Computed values

According to r²SCAN, Ga2Ni6Sc3 (Im-3m) has a wavelength at the reflectance minimum of 490 nm and a reflectivity at the bottom of the spectral dip of 57 %.
According to r2SCAN+rVV10, vanadium disulfide (P-6m2) has a VB1–VB2 splitting in the spin channel of the VBM of 0.74 eV.
According to r2SCAN+rVV10, Y3LaSb4 (Cmmm) has a ΔHf of -1.42 eV/atom.
At the r²SCAN level, Pt9TiHf2 (P4/mmm) shows a stiffness matrix element C11 of 379 GPa, a stiffness matrix element C12 of 192 GPa, a stiffness matrix element C13 of 191 GPa, a stiffness matrix element C33 of 378 GPa, a stiffness matrix element C44 of 139 GPa and a stiffness matrix element C66 of 141 GPa.
At the r2SCAN+rVV10 level, C4H4Br2O4 (P21/c) shows a mn* at 13° to the bc-plane normal of 3.1 m₀, an electron effective mass along the b axis of 4.5 m₀ and an electron effective mass at 13° from the c axis of 6.0 m₀.
According to r²SCAN, Ni3Sr3Si7 (Amm2) has a C_abs/V of a small sphere in water (400–700 nm) of 18 μm²/μm³ and a C_abs/V of a small sphere in water (700–1350 nm) of 7.1 μm²/μm³.
According to HSE06, C8H16CaO9P2 (C2/c) has a theoretical smallest direct gap of 5.16 eV and a theoretical SOC-corrected band gap of 5.16 eV.
At the r²SCAN level, Ga5Yb (I4/mmm) shows a mean net atomic charge of Yb from Bader analysis of 1.38 e and a mean net atomic charge of Ga from Bader analysis of -0.28 e.
At the r2SCAN+rVV10 level, zirconium disulfide (R-3m) shows a valence-band separation Ev1 − Ev2 of 0.07 eV.
At the r2SCAN+rVV10 level, Ca6RhBi2 (P-62m) shows an unscreened plasma frequency of 1.83 eV, a √⟨v_F²⟩ of 3.90 ×10⁵ m/s, a ρ0 × λ of 63.1 ×10⁻¹⁶ Ω m², a minimum plasma energy ħω_p of 0.97 eV, a maximum plasma energy ħω_p of 2.85 eV and a ρ0λ along the best axis of 27.5 ×10⁻¹⁶ Ω m².
According to HSE06, CaV2HP3O12 (P2_1/c) has a size of the largest magnetic moment inside any vanadium atomic sphere of 1.56 μ_B.
According to r2SCAN+U+rVV10, Mn2Fr3Cl7 (I4/mmm) has a mean net atomic charge of Fr from Bader analysis of 0.88 e, a mean net atomic charge of Mn from Bader analysis of 1.47 e and a mean net atomic charge of Cl from Bader analysis of -0.79 e.
At the r2SCAN+U level, MnSrTl2F6 (Pmmn) shows a mean atomic volume of 18.0 Å³/atom.
According to r²SCAN, Ba2CuP2O8 (C2/m) has an electric field gradient Vzz at Ba of -5.69 ×10²¹ V/m², a Ba quadrupolar asymmetry parameter ηQ of 0.42, a magnitude of e²qQ/h at the Ba site of 32.5 MHz, a highest ν_NQR(Ba) of 16.7 MHz, an electric field gradient Vzz at Cu of -6.62 ×10²¹ V/m² and a Cu quadrupolar asymmetry parameter ηQ of 0.04.
According to r²SCAN, Ga4ZnCu (I4/mcm) has an electron occupation of the 4p subshell per gallium atom of 2.2 and an EF-referenced center of mass of the occupied Ga 4p partial DOS of -4.12 eV.
At the r²SCAN level, LaY6Ni3 (Cmc21) shows a density of states at the Fermi energy of 0.77 per eV per atom.